Computed values

Compound & Symmetry & Case & measured & Method & Remark & Result \\
\hline
(10$\bar{1}$1) V$_4$C$_3$ surface & R$\bar{3}$m & 10.0 Å thick film & - & DFT-r2SCAN & - & WF 4.77 eV \\
AuFr$_5$Br$_4$ & I4/mmm & - & - & DFT-r2SCAN & - & calculated band gap 2.82 eV \\
Ga$_7$CuBa$_2$ & C222 & aluminum substituting for gallium (site 1 of 5), 1 out of 21 & - & DFT-r2SCAN & - & substitution energy E$_{sub}$ 0.14 eV \\
Al$_4$AgCu$_5$Co$_4$ & P$\bar{1}$ & - & - & MACE-MPA-0 (machine-learned potential) & - & Debye temperature Θ$_D$ from the average sound velocity 340.9 K \\
(110) InCoIrSc surface & F$\bar{4}$3m & 4.4 Å thick film & - & PBEsol+DMFT & - & largest lasting magnetic moment of any d shell in the paramagnetic regime 0.852 μB; largest instantaneous d-shell magnetic moment 1.569 μB; quasiparticle mass enhancement 2.167 \\
Al$_8$CuAgW$_2$ & P312 & neutral aluminum vacancy (next to 1 Ag, 8 Al, 1 Cu and 2 W), 36-atom supercell, referenced to the pure elements & - & DFT-PBEsol & - & ΔE$_f$ 1.89 eV \\
trigonal Al6RhRuNb4 & P-3m1 & - & - & SCAN & - & E$_f$ -0.66 eV/atom \\
VTi$_3$GeSi$_7$ & P2 & neutral titanium vacancy (next to 10 Si), supercell size: 36 atoms & - & MS-PBEl & - & mean density of states in a window of roughly ±0.4 eV centred on E$_F$ 0.398 states/eV per atom \\
(11$\bar{2}$0) BiSnAuNi surface & P3m1 & 6.3 Å thick film & - & DFT-PBEsol & - & WF 4.49 eV \\
(010) Sn$_2$STe surface & Pmc2$_1$ & 9.2 Å thick film & - & DFT-HSE06 & doubtful: the cells may differ in a second way, such as a distortion that only some of them made, so their differences needn't come from the stated change & calculated minimum direct band gap 1.240 eV \\
ZnO & R3m & (11-20) surface, 6.4 Å film & bulk ZnO (phase not stated): band gap = 3.35 eV (bulk, listed as optical band gap) & r2SCAN+D3(BJ)-ATM & - & calculated band gap 1.83 eV \\
YLu2Sc3Pd6 & Immm & - & - & optB88-vdW & - & mean density of states in a window of roughly ±0.4 eV centred on E$_F$ 0.681 states/eV per atom \\
TiSe2 & Fd-3m & (001) surface, 5.0 Å film & - & DFT-PBEsol & - & IP 5.50 eV \\
NbBiBa$_2$O$_6$ & C2/m & - & - & DFT-r2SCAN & - & E$_f$ -2.70 eV/atom \\
(100) In$_5$Ti$_2$Zr surface & I4/mmm & 8.5 Å thick film & - & DFT (LDA) & - & WF 4.42 eV \\
Mg6IrPd2 & P-3m1 & - & - & SCAN+rVV10 & - & calculated band gap 0.00 eV \\
PdTi$_{10}$Sb$_5$ & C2 & neutral interstitial carbon atom, 32-atom supercell, referenced to the pure elements & - & OFR2 & doubtful: it includes the strain energy of another functional's geometry & ΔE$_f$ 0.82 eV \\
Ta$_3$Si & I$\bar{4}$ & - & Ta3Si (P42/n): formation enthalpy = -37 kcal/mol (298 K) & DFT-HSE06 & doubtful: it includes the strain energy of another functional's geometry & E$_f$ -0.52 eV/atom \\
(110) IrTa surface & I4$_1$/amd & 9.6 Å thick film & - & r2SCAN+rVV10 & - & WF 3.90 eV \\
YTe$_2$ & - & (100)-cut slab, ~11 Å thick, outermost Te replaced by Se & - & DFT-HSE06 & doubtful & mean density of states in a window of roughly ±0.2 eV centred on E$_F$ 0.287 states/eV per atom \\
W4PtCuAl10 & Fmmm & - & - & BEEF-vdW & - & mean density of states in a window of roughly ±0.4 eV centred on E$_F$ 0.358 states/eV per atom \\
MnCuBaSe$_3$ & Cmcm & - & - & DFT-PBEsol & without LO-TO splitting & highest-frequency Γ mode without LO–TO splitting 209 cm-1 \\
Sr3Pt4Zn4 & Immm & neutral Zn vacancy (3-fold site), 33-atom cell & - & DFT-HSE06 & - & mean density of states in a window of roughly ±0.4 eV centred on E$_F$ 0.282 states/eV per atom \\
Nb$_4$VO$_{12}$ & P1 & neutral oxygen vacancy (site 12 of 12), supercell size: 34 atoms & - & HISS & doubtful & calculated largest spacing between adjacent energy levels near the Fermi level 2.299 eV \\
Zn$_8$S$_5$SeTe$_2$ & P3m1 & - & - & DFT-PBEsol & - & lattice parameter a 3.938 angstrom; length of lattice vector c 25.80 angstrom \\
(100) Ta$_2$Si surface & Pnma & 6.7 Å thick film & bulk Ta2Si (I4/mcm): band gap = 0 eV (metallic, no gap) & DFT-HSE06 & - & calculated band gap 0.00 eV \\
NaBGeO4 & I-4 & (100) surface, 7.2 Å film & - & LAK & doubtful: it includes the strain energy of another functional's geometry & surface energy γ 0.99 J m-2 \\
W2STe3 & P-3m1 & Nb substituting for W (next to 6 Te), 25% Nb & - & rVV10 & doubtful: the moment doesn't fit the electron count, so bands are partly filled on this k-mesh & net spin magnetic moment per cell 0.758 μB; largest local spin magnetic moment μ$_{spin}$ 0.364 μB \\
Sr$_6$As$_2$PAt$_3$ & C2/m & - & - & DFT-r2SCAN & doubtful: two programs disagree under PBEsol & electron effective mass m* 0.44 m_e \\
MgSc$_2$CSn & P2/m & zinc substituting for magnesium, 1 out of 6 & - & PET-OMAD-S (machine-learned potential) & - & substitution energy E$_{sub}$ 0.55 eV \\
Zr2PdZn2 & P4/mbm & neutral H interstitial, 30-atom cell, from the pure elements & - & DFT-HSE06 & doubtful: it includes the strain energy of another functional's geometry & ΔE$_f$ -0.63 eV \\
Nb$_3$TaO$_8$ & Immm & - & - & DFT-PBEsol & without LO-TO splitting & highest-frequency Γ mode without LO–TO splitting 685 cm-1 \\